DFT results

Within HSE, ordered PtAl₀.₅Ga₀.₅ [No. 123] (remark: doubtful: the cell and its end members may not have kept one structure) is found to have an energy of mixing from PtAl and PtGa in the Pm-3m structure of 3.569 meV/atom. ordered PtAl₀.₇₅Ga₀.₂₅ [No. 229] was studied in HSE (remark: doubtful: the cell and its end members may not have kept one structure), where its energy of mixing from PtAl and PtGa in the Pm-3m structure equals 4.930 meV/atom.